DFT results

SiC [P63mc], Sn on Si's site at the C core of the basal 30° Shockley partial, 4H polytype, Burgers vector 1/3⟨1-100⟩, line along ⟨11-20⟩, glide plane (0001), core structure: glide set, with its core atoms paired along the line, one defect per 12.3 Å of line by DFT-r2SCAN (remark: not checked against measurements) => transition level above the bulk valence band (0/-1, at the core) 1.55 eV
gallium nitride (GaN) [P63mc, no. 186], Ge replacing Ga at a mixed edge–screw threading dislocation with an a+c Burgers vector, Burgers vector 1/3⟨11-23⟩, line along [0001], glide plane (1-100), lowest core structure found, one defect per 10.4 Å of line by DFT-r2SCAN (remark: not checked against measurements) => transition level above the bulk valence band (+1/-1, at the core) 1.89 eV